Relaxed structures from a DFT study of Ga on In's site at the In core of the 30° Shockley partial in InP (F-43m)

They can include metastable forms and reference structures, such as a clean host or a free molecule. Learned potentials proposed many of the starting structures, and made any amorphous part.

The defect in the dipole's cell (GaIn287P288), relaxed in r2SCAN:
576
Lattice="22.3452 -20.4671 0.9988 21.172 20.4671 -0.9253 0 0 16.707" pbc="T T T"
P 13.005 9.793 -0.406
In 27.552 7.216 -0.257
P 27.515 9.772 -0.256
In 15.434 10.636 -0.275
In 29.916 10.621 -0.33
P 17.895 6.389 -0.228
P 25.146 6.372 -0.195
In 20.315 7.228 -0.193
P 20.285 9.783 -0.207
In 22.699 10.628 -0.203
P 15.465 13.198 -0.247
P 22.699 13.185 -0.162
In 17.89 14.046 -0.171
In 25.106 14.034 -0.197
In 25.238 3.817 -0.127
P 17.963 16.603 -0.076
P 25.131 16.59 -0.112
In 20.387 17.471 -0.054
In 15.86 0.442 0.034
In 22.945 0.415 0.024
P 13.523 -0.481 0.14
In 27.997 -2.978 0.232
In 13.549 -3.038 0.295
P 30.528 -7.225 0.391
P 32.972 -3.736 0.368
In 11.177 -6.574 0.487
In 32.948 -6.316 0.483
P 11.227 -4.057 0.497
P 8.741 -7.299 0.626
In 6.348 -3.009 0.741
In 35.406 -2.91 0.852
P 6.394 -0.445 0.875
In 4.06 0.469 0.996
P 42.96 -0.438 1.103
In 40.564 0.426 1.171
P 4.406 3.004 1.248
P 35.602 -0.372 1.282
In 6.858 3.834 1.306
P 6.921 6.391 1.421
In 35.883 3.89 1.547
P 9.977 -0.64 1.633
P 35.965 6.438 1.561
In 9.359 7.209 1.617
P 11.893 2.922 1.718
In 31.159 7.246 1.725
P 31.138 9.799 1.744
In 11.795 10.678 1.664
P 33.45 3.192 1.818
In 14.304 3.828 1.843
P 14.244 6.385 1.763
P 28.762 6.387 1.826
P 16.653 9.789 1.823
In 26.312 10.624 1.839
In 28.867 3.83 1.902
P 21.526 6.377 1.902
In 16.669 7.231 1.85
In 23.938 7.223 1.892
P 23.904 9.779 1.882
In 19.074 10.635 1.88
P 19.091 13.193 1.92
P 26.306 13.181 1.876
In 21.506 14.045 1.936
P 31.265 -0.445 1.973
P 19.188 2.977 1.952
P 26.46 2.975 1.966
In 21.603 3.822 1.967
P 21.566 16.603 2.031
In 23.977 17.469 2.002
P 24.184 -0.437 2.109
In 12.245 0.41 2.143
In 19.348 0.427 2.133
In 26.586 0.42 2.072
P 16.947 -0.428 2.184
P 19.525 -17.481 2.3
In 21.932 -16.618 2.251
P 22.005 -14.06 2.337
In 24.42 -13.209 2.342
In 21.996 -6.39 2.34
P 21.932 -3.835 2.263
In 17.102 -2.982 2.299
In 24.346 -2.988 2.27
In 33.495 0.69 2.339
In 17.196 -13.194 2.4
P 17.199 -10.64 2.428
P 24.445 -10.649 2.372
In 19.607 -9.793 2.378
In 26.865 -9.803 2.417
P 19.583 -7.237 2.359
P 26.857 -7.244 2.384
In 14.751 -6.409 2.45
P 14.708 -3.851 2.409
P 29.234 -3.832 2.354
In 31.652 -2.941 2.393
In 29.279 -6.389 2.46
In 9.964 -3.106 2.479
P 31.727 -10.682 2.561
In 12.374 -9.83 2.57
P 12.357 -7.278 2.612
P 34.163 -7.213 2.599
In 7.535 -6.442 2.718
In 36.595 -6.387 2.827
P 7.561 -3.89 2.779
In 7.826 0.429 2.805
P 36.653 -3.826 2.92
In 39.102 -3.004 3.019
P 2.974 -0.438 3.104
P 39.363 -0.455 3.24
In 0.584 0.437 3.164
In 36.971 0.381 3.352
P 8.135 2.93 3.379
P 37.096 2.963 3.573
In 10.593 3.727 3.745
P 10.584 6.311 3.727
In 34.745 7.226 3.668
Ga 32.378 3.985 3.812
P 32.341 6.356 3.795
In 13.001 7.217 3.833
P 13.006 9.79 3.771
In 29.928 10.647 3.832
In 27.557 7.235 3.915
P 27.524 9.791 3.918
In 15.43 10.643 3.901
P 15.454 13.207 3.927
P 15.528 2.971 3.969
P 30.174 3.031 3.953
In 17.956 3.819 4.026
In 25.228 3.822 4.036
P 17.888 6.376 3.95
P 25.152 6.379 3.977
In 20.308 7.223 3.985
P 20.286 9.781 3.969
In 22.701 10.633 3.974
P 22.715 13.193 4.014
In 17.88 14.045 4.01
In 25.125 14.05 3.979
In 30.156 0.433 4.103
P 22.823 2.971 4.062
P 17.942 16.603 4.114
P 25.191 16.613 4.062
In 20.363 17.466 4.127
P 20.584 -0.438 4.206
P 27.763 -0.422 4.196
In 15.661 0.426 4.235
In 22.979 0.42 4.187
P 23.127 -17.472 4.339
In 25.548 -16.611 4.343
In 20.719 -2.99 4.345
In 18.314 -16.625 4.397
P 25.628 -14.054 4.435
In 20.796 -13.206 4.431
P 23.213 -7.236 4.435
In 18.372 -6.401 4.449
P 18.317 -3.845 4.38
P 25.576 -3.832 4.377
In 27.997 -2.97 4.417
P 13.222 -0.437 4.369
P 18.388 -14.062 4.475
In 28.053 -13.207 4.501
P 20.814 -10.646 4.463
P 28.091 -10.644 4.517
In 15.986 -9.818 4.528
In 23.228 -9.795 4.457
P 15.969 -7.262 4.52
In 25.633 -6.39 4.461
P 32.989 -3.723 4.541
In 13.476 -2.989 4.476
P 13.586 -10.69 4.623
In 30.519 -9.792 4.629
P 30.533 -7.218 4.567
In 11.115 -6.365 4.672
In 32.953 -6.306 4.658
P 11.059 -3.772 4.69
P 8.734 -7.266 4.797
In 6.435 -3.002 4.909
In 35.45 -2.952 5.022
P 6.739 -0.441 4.999
In 4.293 0.428 5.138
In 33.585 0.683 5.125
P 42.879 -0.441 5.293
In 40.488 0.431 5.372
P 4.444 2.983 5.414
P 35.826 -0.45 5.488
In 6.882 3.818 5.464
P 6.932 6.38 5.584
P 33.495 3.174 5.736
In 35.919 3.899 5.659
P 35.976 6.445 5.744
In 9.364 7.209 5.785
In 11.795 10.679 5.838
P 11.841 2.887 5.925
P 14.23 6.362 5.944
In 31.153 7.255 5.879
P 31.135 9.806 5.9
In 14.274 3.797 6.032
In 28.856 3.834 6.005
P 28.758 6.39 5.997
In 16.657 7.22 6.025
P 16.648 9.781 5.996
In 26.311 10.619 6.015
P 19.194 2.976 6.126
P 26.45 2.976 6.117
In 21.608 3.822 6.141
P 21.528 6.376 6.077
In 23.94 7.221 6.065
P 23.902 9.776 6.059
In 19.071 10.628 6.055
P 19.094 13.187 6.091
P 26.299 13.174 6.059
In 21.508 14.045 6.107
P 31.478 -0.369 6.186
P 21.573 16.604 6.195
In 23.983 17.478 6.159
P 16.969 -0.437 6.28
P 24.157 -0.44 6.298
In 19.364 0.426 6.266
In 26.548 0.422 6.267
In 21.916 -16.614 6.432
P 21.929 -3.836 6.448
In 24.342 -2.991 6.45
P 19.506 -17.478 6.478
P 21.998 -14.056 6.514
In 24.413 -13.197 6.52
P 24.446 -10.639 6.548
P 19.582 -7.235 6.543
In 21.994 -6.391 6.52
P 14.71 -3.861 6.534
P 29.264 -3.807 6.528
In 17.102 -2.99 6.454
In 17.204 -13.188 6.575
P 17.201 -10.635 6.612
In 19.609 -9.791 6.557
In 26.869 -9.793 6.596
P 26.868 -7.231 6.56
In 14.757 -6.417 6.605
In 29.292 -6.371 6.634
In 31.685 -2.895 6.568
In 12.103 0.402 6.564
P 31.729 -10.683 6.734
In 12.374 -9.835 6.701
P 12.36 -7.285 6.698
P 34.16 -7.214 6.775
In 7.529 -6.457 6.906
In 9.927 -3.106 6.918
In 36.594 -6.394 7.015
P 7.529 -3.909 7
P 36.643 -3.836 7.125
In 39.083 -2.99 7.208
P 3.004 -0.427 7.191
In 7.681 0.446 7.233
In 0.607 0.437 7.279
P 39.307 -0.438 7.463
In 36.915 0.456 7.609
P 8.09 2.966 7.582
P 9.932 -0.631 7.743
P 37.067 3.013 7.748
In 34.761 7.281 7.843
In 10.561 3.746 7.942
In 32.368 3.904 7.911
P 10.575 6.325 7.907
P 13.005 9.793 7.947
P 32.354 6.457 7.961
In 12.996 7.22 8.01
In 29.917 10.621 8.002
P 15.557 2.976 8.142
P 30.004 3.003 8.123
P 17.895 6.39 8.125
In 27.552 7.215 8.095
P 20.284 9.783 8.146
P 27.516 9.771 8.095
In 15.434 10.635 8.077
P 15.465 13.197 8.103
In 30.179 0.456 8.213
P 22.825 2.97 8.238
In 17.971 3.838 8.196
In 25.237 3.818 8.206
P 25.146 6.373 8.155
In 20.315 7.228 8.16
In 22.698 10.628 8.151
P 22.699 13.185 8.192
In 17.89 14.045 8.182
In 25.105 14.034 8.156
P 25.13 16.59 8.241
P 27.786 -0.433 8.342
P 17.963 16.602 8.278
In 20.387 17.471 8.3
P 20.539 -0.43 8.391
In 15.86 0.442 8.386
In 22.945 0.416 8.373
P 23.133 -17.474 8.504
In 25.556 -16.614 8.501
In 20.704 -2.983 8.522
P 13.523 -0.481 8.492
In 18.305 -16.619 8.576
P 25.63 -14.057 8.6
In 20.795 -13.206 8.611
P 20.816 -10.647 8.64
In 23.23 -9.797 8.636
P 23.215 -7.24 8.611
In 18.364 -6.389 8.628
In 25.634 -6.393 8.637
P 18.296 -3.831 8.559
P 25.578 -3.836 8.551
In 13.549 -3.038 8.647
In 27.999 -2.977 8.587
P 18.388 -14.059 8.654
In 28.059 -13.22 8.668
P 28.091 -10.655 8.69
In 15.985 -9.794 8.706
P 15.956 -7.237 8.701
P 30.529 -7.225 8.743
P 32.976 -3.738 8.721
P 13.575 -10.629 8.801
In 30.517 -9.799 8.803
In 11.178 -6.574 8.838
In 32.949 -6.317 8.836
P 11.227 -4.057 8.848
P 8.741 -7.3 8.97
In 6.347 -3.009 9.094
In 35.416 -2.925 9.205
P 6.393 -0.444 9.229
In 4.059 0.468 9.35
P 42.96 -0.438 9.456
In 40.564 0.426 9.524
P 35.618 -0.394 9.638
P 4.404 3.004 9.602
In 6.856 3.834 9.661
P 6.92 6.39 9.775
In 35.917 3.886 9.874
P 35.968 6.437 9.914
P 9.977 -0.641 9.986
P 33.511 3.129 10.02
In 9.358 7.208 9.97
In 11.794 10.676 10.017
P 11.894 2.922 10.072
P 14.245 6.385 10.116
In 31.148 7.282 10.057
P 31.132 9.828 10.085
In 14.305 3.828 10.197
In 28.831 3.826 10.236
P 28.764 6.385 10.179
In 16.67 7.231 10.204
In 23.939 7.221 10.244
P 16.653 9.789 10.177
P 23.906 9.778 10.235
In 19.074 10.634 10.234
In 26.315 10.623 10.191
P 26.307 13.18 10.229
P 31.265 -0.454 10.332
P 19.189 2.978 10.304
P 26.432 2.969 10.307
In 21.605 3.822 10.317
P 21.526 6.377 10.255
P 19.091 13.193 10.274
In 21.506 14.045 10.291
In 26.577 0.415 10.422
P 21.565 16.603 10.385
In 23.976 17.468 10.357
P 16.948 -0.426 10.537
P 24.176 -0.441 10.46
In 12.245 0.41 10.495
In 19.349 0.428 10.485
P 19.512 -17.48 10.647
In 21.923 -16.619 10.603
P 21.929 -3.836 10.615
In 24.343 -2.992 10.622
P 22.002 -14.061 10.69
In 24.418 -13.211 10.695
P 24.443 -10.652 10.725
In 19.609 -9.793 10.73
P 19.583 -7.237 10.712
P 26.856 -7.248 10.737
In 21.995 -6.392 10.692
P 29.233 -3.838 10.708
In 17.103 -2.979 10.652
In 31.653 -2.95 10.746
In 33.507 0.667 10.686
In 17.198 -13.192 10.753
P 17.201 -10.638 10.781
In 26.864 -9.807 10.77
In 14.753 -6.404 10.802
In 29.278 -6.395 10.812
P 14.709 -3.847 10.762
In 9.964 -3.107 10.831
P 31.726 -10.684 10.914
In 12.376 -9.821 10.922
P 12.358 -7.27 10.964
P 34.163 -7.216 10.952
In 7.537 -6.446 11.067
P 7.561 -3.892 11.129
In 36.597 -6.396 11.181
In 7.825 0.428 11.159
P 36.657 -3.837 11.275
In 39.104 -3.006 11.373
P 2.972 -0.438 11.458
In 0.583 0.437 11.518
P 39.368 -0.458 11.594
In 36.977 0.374 11.707
P 8.134 2.929 11.732
P 37.088 2.96 11.929
In 34.773 7.267 12.02
In 10.592 3.726 12.098
P 10.584 6.311 12.081
P 32.346 6.508 12.149
P 13.005 9.789 12.125
In 32.38 3.978 12.16
In 13.001 7.216 12.187
In 29.927 10.654 12.185
P 15.53 2.972 12.323
P 30.035 2.964 12.313
P 17.889 6.376 12.304
P 25.153 6.379 12.33
In 20.31 7.222 12.339
In 27.558 7.235 12.269
P 20.288 9.781 12.323
P 27.525 9.791 12.271
In 15.43 10.641 12.256
In 22.703 10.632 12.328
P 15.453 13.204 12.284
In 25.127 14.049 12.332
P 22.819 2.971 12.415
In 17.96 3.819 12.379
In 25.222 3.822 12.389
P 22.716 13.192 12.367
In 17.879 14.044 12.365
P 25.192 16.612 12.415
P 27.73 -0.453 12.548
In 22.977 0.419 12.54
In 30.121 0.385 12.458
P 17.941 16.602 12.469
In 20.362 17.466 12.482
P 20.582 -0.437 12.559
In 15.662 0.427 12.589
P 23.119 -17.472 12.692
In 25.542 -16.613 12.696
P 18.318 -3.84 12.733
P 25.563 -3.847 12.73
In 20.721 -2.988 12.699
P 13.222 -0.434 12.722
In 18.308 -16.628 12.752
P 18.386 -14.065 12.828
P 25.625 -14.056 12.789
In 20.793 -13.209 12.784
P 20.811 -10.649 12.817
In 23.226 -9.801 12.81
P 23.207 -7.243 12.789
In 18.378 -6.394 12.803
In 25.627 -6.402 12.815
In 13.476 -2.986 12.829
In 27.982 -2.995 12.771
In 28.051 -13.209 12.855
P 28.089 -10.647 12.87
In 16.001 -9.799 12.881
P 15.975 -7.247 12.873
P 30.532 -7.222 12.92
P 32.989 -3.729 12.895
P 13.602 -10.656 12.977
In 30.517 -9.795 12.982
In 11.115 -6.362 13.026
In 32.952 -6.311 13.012
P 11.059 -3.769 13.043
P 8.734 -7.26 13.151
In 6.437 -3.006 13.262
In 35.455 -2.967 13.375
P 6.739 -0.444 13.352
In 4.293 0.426 13.492
In 33.593 0.662 13.487
P 42.879 -0.441 13.648
In 40.488 0.43 13.729
P 35.836 -0.469 13.839
P 4.442 2.982 13.766
In 6.881 3.817 13.817
P 6.932 6.38 13.938
In 35.943 3.894 14.038
P 35.976 6.443 14.096
In 9.363 7.208 14.139
P 33.556 3.107 14.241
In 11.794 10.678 14.193
P 11.842 2.887 14.279
P 14.23 6.362 14.298
In 31.141 7.292 14.254
P 31.129 9.835 14.267
In 14.275 3.797 14.385
In 28.819 3.83 14.381
P 21.529 6.376 14.432
P 28.758 6.389 14.351
In 16.658 7.219 14.379
In 23.941 7.219 14.42
P 16.649 9.78 14.351
P 23.905 9.775 14.413
In 19.072 10.628 14.408
In 26.313 10.618 14.37
P 19.094 13.187 14.445
P 26.3 13.173 14.413
P 31.469 -0.382 14.531
P 19.197 2.977 14.481
P 26.422 2.97 14.483
In 21.612 3.821 14.5
In 21.509 14.044 14.46
P 21.574 16.603 14.548
In 23.984 17.477 14.513
P 16.97 -0.435 14.634
In 19.366 0.426 14.622
In 26.538 0.415 14.622
P 24.148 -0.446 14.653
P 19.497 -17.478 14.838
In 21.91 -16.616 14.788
P 21.925 -3.839 14.802
In 17.102 -2.988 14.809
In 24.338 -2.995 14.804
P 21.996 -14.058 14.868
In 17.205 -13.189 14.93
In 24.411 -13.2 14.874
P 24.444 -10.642 14.902
In 19.61 -9.792 14.911
In 26.867 -9.797 14.95
P 19.581 -7.236 14.897
P 26.865 -7.236 14.914
In 21.993 -6.394 14.874
P 14.71 -3.857 14.889
P 29.258 -3.815 14.881
In 31.68 -2.905 14.92
In 12.104 0.402 14.918
P 17.203 -10.635 14.966
In 14.758 -6.412 14.96
In 29.29 -6.377 14.988
P 31.728 -10.684 15.088
In 12.375 -9.827 15.057
P 12.36 -7.278 15.053
P 34.16 -7.215 15.13
In 7.531 -6.461 15.264
In 9.928 -3.105 15.273
In 36.593 -6.395 15.373
P 7.53 -3.911 15.355
P 36.641 -3.837 15.487
P 3.005 -0.427 15.545
In 39.081 -2.99 15.563
In 0.608 0.437 15.634
In 7.682 0.445 15.586
P 39.304 -0.437 15.819
P 8.09 2.965 15.934
In 36.913 0.459 15.961
P 9.933 -0.631 16.097
P 37.069 3.014 16.137
In 34.76 7.281 16.195
In 10.561 3.746 16.295
P 10.575 6.325 16.26
P 32.354 6.457 16.316
In 32.368 3.904 16.354
In 12.996 7.22 16.363
P 15.557 2.976 16.496
P 30.001 3 16.48
In 30.176 0.453 16.559
P 22.826 2.969 16.601
In 17.972 3.837 16.55
P 20.539 -0.431 16.747
P 27.783 -0.435 16.693
P 23.135 -17.474 16.856
In 18.307 -16.618 16.947
In 25.557 -16.614 16.854
P 18.296 -3.832 16.913
P 25.577 -3.837 16.905
In 20.704 -2.983 16.877
P 18.388 -14.058 17.01
P 25.631 -14.057 16.954
In 20.795 -13.206 16.965
In 28.059 -13.22 17.021
P 28.091 -10.655 17.045
P 20.816 -10.647 16.995
In 23.23 -9.797 16.99
P 23.215 -7.24 16.966
In 18.363 -6.389 16.982
In 25.633 -6.394 16.99
In 15.984 -9.795 17.059
P 15.956 -7.238 17.055
P 13.575 -10.629 17.154
In 30.517 -9.799 17.158
